DFT results

Li2BeH4 (P21/c) / DFT (r2SCAN) / vibrational free energy (50 K): 144 meV/atom / vibrational free energy (100 K): 143 meV/atom / vibrational free energy (200 K): 139 meV/atom / vibrational free energy (298 K): 130 meV/atom / vibrational free energy (600 K): 80 meV/atom / vibrational free energy (1000 K): -30 meV/atom
Sc(NH3)Br3 (P-1), electrons / HSE06 + SOC / Seebeck coefficient at 900 K (doping 1e+18 per cm³): -782 μV/K / Seebeck coefficient at 900 K (doping 1e+19 per cm³): -584 μV/K / Seebeck coefficient at 900 K (doping 1e+20 per cm³): -385 μV/K / Seebeck coefficient at 900 K (doping 1e+21 per cm³): -187 μV/K